formula	space group	theory	result
monoclinic C$_{4}$Hf$_{9}$N$_{6}$	C2/c	r2SCAN	ΔE$_{f}$ -1.58 eV per atom
trigonal Te$_{2}$V	P$\bar{3}$m1	r2SCAN+rVV10	largest local moment 1.57 μB; J$_{s}$ 0.00 T; magnitude of the spin polarisation of the Fermi-level density of states 0.00 %; lowest energy among non-FM spin configurations, referenced to FM -6 meV per magnetic atom
Li3LaN2	P-3m1	r2SCAN	density ρ 4.60 g cm⁻³; energy above the convex hull of competing phases 48 meV atom⁻¹; E$_{coh}$ 3.80 eV per atom
rhombohedral BaPtSr	R$\bar{3}$m	vdW-DF-cx	volume per atom 39.5 Å^3/atom